Simulation summary

diamond cubic Si, Se at a substitutional site, charge +1, spin 1/2, about Td symmetry, nucleus: Si with 4 Si at 2.36 Å, 4.5 Å from the atom with the most spin, mean of 6 alike / r2SCAN on HSE06 geometries (remark: the isotropic part lacks core polarization) / isotropic hyperfine interaction with the ²⁹Si nucleus -4.49 MHz / axial component b of the ²⁹Si hyperfine tensor (A∥ = a + 2b) 0.10 MHz